DFT results

[rev-vdW-DF2] reaction AlH3(N(CH3)3)* → AlH2(N(CH3)3)* + H* on Al/Sc-terminated Al3Sc(111) precovered with 2.5 Me-amd per nm², 2.03 nm² cell, Me-amd: N,N'-dimethylacetamidinate (remark: the layer rearranges into a higher form than its reference, and a lower one may exist): transition-state Al–H bond length for the bond being broken = 2.13 Å, magnitude of the imaginary vibrational wavenumber at the saddle point, slab kept rigid = 443 cm-1, q_Bader(ads) at the TS = -0.72 e, ZPE correction to the forward barrier = -0.04 eV
[rev-vdW-DF2] H atom transfer from adsorbed AlH(CH3)2Cl to the Al-terminated Al3Ta(110) surface, leaving Al(CH3)2Cl*: transition-state Al–H bond length for the bond being broken = 2.15 Å, magnitude of the imaginary vibrational wavenumber at the saddle point, slab kept rigid = 96 cm-1, q_Bader(ads) at the TS = -1.47 e, ZPE correction to the forward barrier = -0.05 eV